- Mg2Hg3STe4 (space group Cm): PET-MAD-S 1.6 (machine-learned potential) shear modulus (Hill average) 12.64 GPa, Young's modulus (Hill average) 34.34 GPa
- HfZrSn2O8 (hafnium zirconium tin oxide) (space group Cmm2): MACE-MPA-0+D3(BJ) (machine-learned potential) shear modulus (Hill average) 84.47 GPa, Young's modulus (Hill average) 220.6 GPa
- YGaAlN3 (yttrium gallium aluminum nitride) (space group P3m1): r²SCAN (remark: doubtful: the cell is unstable against strain in DFT) shear modulus (Hill average) 78.95 GPa, Young's modulus (Hill average) 210.4 GPa, elastic constant C11 376.1 GPa, elastic constant C12 148.1 GPa, elastic constant C13 91.54 GPa, elastic constant C33 468.8 GPa
- Ba3ZrTi2O9 (barium zirconium titanium oxide) (space group P-3m1): rigid-ion Morse (force field) shear modulus (Hill average) 89.27 GPa, Young's modulus (Hill average) 227.2 GPa, elastic constant C11 298.3 GPa, elastic constant C12 108.0 GPa, elastic constant C13 91.90 GPa, elastic constant C33 316.8 GPa